Calculated properties

PBEsol ΔSCF on r2SCAN+rVV10 geometries run on Ru(0001)-(2×2) with 0.25 ML of O in hcp sites, surface Ru atom (bonded to O and 9 Ru, and to Ru of the adsorbate; 1.2 Å below the adsorbate-free surface's top heavy atom; one of 2 alike) beside reacted (benzene)(1,3-cyclohexadiene)ruthenium (split into C6H8Ru (on O and Ru) and C6H6 (with no bond to the surface)), at a coverage of 0.99/nm² (remark: its lab check passed, but had no case like this; other products may be lower) finished: Ru 3d5/2 binding energy (referenced to the Fermi level, calibrated to one measured line) = 280.11 eV, ΔBE(Ru 3d5/2) vs. the substrate peak = 0.12 eV
r2SCAN ΔSCF on r2SCAN+rVV10 geometries run on dried amorphous SiO₂ surface with strained, exposed Si and a free OH density of 1.4 nm⁻², Ru atom (bonded to H and 10 C) of intact adsorbed (benzene)(1,3-cyclohexadiene)ruthenium, at a coverage of 0.69/nm² (remark: its lab check passed, but had no case like this; one small patch, and a learned potential made the glass; the surface is metastable, as it has a lower form; its calibration, in a metal, may not carry over; less sure for a transition metal in a compound) finished: EB(Ru 3d5/2) (adsorbate-free surface E_vac = 0, calibrated to one experimental line) = 287.82 eV
RPBE ΔSCF on r2SCAN+rVV10 geometries run on bare (110) face of RuAl, surface Ru atom (bonded to H, 6 Al and 4 Ru, and to C and Ru of the adsorbate; 0.2 Å above the adsorbate-free surface's top heavy atom) beside intact adsorbed (2,4-dimethylpentadienyl)(ethylcyclopentadienyl)ruthenium, at a coverage of 1.00/nm² (remark: its lab check passed, but had no case like this; partly dissociated, with a bond stretched by over 18%; its calibration, in a metal, may not carry over) finished: Ru 3d5/2 binding energy (referenced to the Fermi level, calibrated to one measured line) = 279.15 eV